Simulation summary

Formula & Space group & Case & Method & Result \\
\hline
Re4OsC & P-3m1 & - & DFT-r2SCAN & net magnetization 0.00 μ_B/atom \\
cubic Ni3Pd4Ga (110) & Im-3m, cubic & treated as non-magnetic & DFT-PBEsol & specific surface energy 1.80 J m-2 \\
trigonal MgScNH2 & P3m1, trigonal & - & AFQMC on cohesion (against r²SCAN) & AFQMC correction to the cohesive energy -0.08 eV atom⁻¹ \\
tetragonal FeGa2Al & P-421m, tetragonal & - & DFT-r2SCAN & mean atomic volume 15.4 Å³/atom \\
BaSrGa2Se5 & C2/c & - & DFT-r2SCAN & formation energy -1.29 eV atom⁻¹ \\
trigonal Ti7Te8 & P3m1, trigonal & - & r²SCAN+rVV10 & volumetric mass density 6.48 g cm⁻³; energy relative to competing phases 14 meV per atom; cohesive energy 4.47 eV atom⁻¹; density of states at the Fermi level 0.50 per eV per atom \\
monoclinic LiInI4 & P21/c, monoclinic & - & DD-r²SCANH with spin-orbit coupling & calculated VBM–CBM gap 3.79 eV \\
BaCaS2 & I41/amd & - & DFT-r2SCAN & net magnetization 0.00 μ_B/atom \\
ScHg2Sn & Cmcm & - & r²SCAN+rVV10 & K0 77 GPa \\
BaAl2ZrO6 & C2/c & - & DFT-r2SCAN & volumetric mass density 4.44 g cm⁻³; energy relative to competing phases 35 meV per atom; cohesive energy 6.62 eV atom⁻¹ \\
cubic Ru3Ge7 & Im-3m, cubic & - & r²SCAN+DMFT at 600 K with a fixed double counting, paramagnetic & DMFT-calculated electronic gap of the paramagnet 0.0 eV; DMFT mass enhancement 1.04; electronic specific heat coefficient γ per formula unit from dynamical mean-field theory 9.2 mJ/(mol K²); maximum root-mean-square z component of the instantaneous local moment in DMFT 1.44 μ_B; largest screened local moment along one axis from paramagnetic DMFT 0.04 μ_B \\
tetragonal Co2CuAl3 & P4/mmm, tetragonal & - & DFT-r2SCAN & highest magnetic moment on any atom 0.71 μ_B; μ0M 0.00 T; absolute spin polarisation at the Fermi level 0.00 %; ferromagnetic stabilization energy relative to the lowest competing magnetic order -6 meV per magnetic atom \\